Calculations on monoclinic MnSSe (P2/m, #10) with rev-vdW-DF2 yield a mean distance from the Mn site to its 6 nearest neighbours of 2.389 Å.
With GGA-PBEsol, we obtain for a 2D sheet of Sn3S4Se2 (+0.75% in-plane uniaxial strain perpendicular to the shortest lattice vector) a theoretical band gap of 0.9 eV.
With PBE+D3(BJ), we obtain for orthorhombic NbWTe4 (Pmn21, #31) (biaxial ε∥ = +2.4%, (100) plane) (remark: doubtful) an energy relative to the unstrained cell of 10.03 meV/atom.
With PET-OMAD-S (machine-learned potential), we obtain for a 2D sheet of ordered Sn0.5Ge0.5STe0.5Se0.5 (+1% in-plane uniaxial strain perpendicular to the shortest lattice vector) an energy relative to the unstrained cell of 0.730 meV/atom and a uniaxial stress, positive in tension of 0.580 N/m.
Calculations on monoclinic LiMn2F7 (C2/c, #15) with PBE+U yield a lattice constant a of 17.15 Å, a lattice constant b of 5.106 Å, a lattice constant c of 5.596 Å and a β of the conventional cell of 90.60 °.
With PBEsol+U, we obtain for TaNbV2O10 (Pm) an electron effective mass of 0.76 m_e.
With PBE0@PBE, we obtain for tetragonal NaMgAs (P4/nmm, #129) (biaxial ε∥ = -1.2%, (001) plane) a theoretical band gap of 2.3 eV.
With GGA-PBEsol, we obtain for antifluorite dimagnesium carbide (-3.6% [001] uniaxial strain, lateral dimensions fixed) a static dielectric constant of 16.
With DFT-LDA, we obtain for shandite Ni3Sn2S2 a density of states within about 0.2 eV of the Fermi level of 0.488 states/eV per atom.
With GGA-PBE, we obtain for tetragonal GeBiGaTe4 (I-4m2, #119) a volume of 31 Å³/atom.
Calculations on InGaSb2 (R-3m) with GGA-PBE yield a density of states within about 0.2 eV of the Fermi level of 0.615 states/eV per atom and a mean Fermi velocity of 8.608 10⁵ m/s.
With GGA-PBEsol, we obtain for cubic ordered Sn0.25Si0.75C (P-43m, #215) (uniaxial strain ε = -2.4% along [111]) a static dielectric constant of 12.
Calculations on monoclinic Ca5CdO6 (Cm, #8) with r2SCAN meta-GGA (remark: doubtful) yield a hole mass (harmonic mean over directions) of 2.070 m_e.
Calculations on monoclinic CoAuNi2Si4 (Pm, #6) with SevenNet-l3i5 (machine-learned potential) yield a shear modulus (Hill average) of 36.71 GPa, a Young's modulus (Hill average) of 102.5 GPa, a Poisson's ratio (Hill average) of 0.396, a longitudinal speed of sound in a polycrystal of 5.315 km/s, a transverse speed of sound in a polycrystal of 2.204 km/s and an elastic Debye temperature of 313.1 K.
Calculations on monoclinic CoAg2Cu (P2/m, #10) with optB88-vdW yield a density of states within about 0.2 eV of the Fermi level of 0.900 states/eV per atom, a mean Fermi velocity of 2.948 10⁵ m/s, a spin polarisation near the Fermi level of -66.26 % and a largest spin moment on one atom of 1.488 μB.
With PET-OMat-S (machine-learned potential), we obtain for Ru3Ni (P-6m2) a bulk modulus of 263 GPa.